DFT results

crystal & space group & method & ωp [eV] & rms electron group velocity at EF [×10⁵ m/s] & resistivity–mean free path product (ρλ) [×10⁻¹⁶ Ω m²] & ħω_p,min [eV] & plasma frequency along the direction where it is highest [eV] & product of resistivity and electron mean free path along the most favourable axis [×10⁻¹⁶ Ω m²] \\
\hline
Ca4Au5Si3 & #8 & r²SCAN & 2.85 & 3.96 & 30.5 & 1.76 & 3.89 & 15.5 \\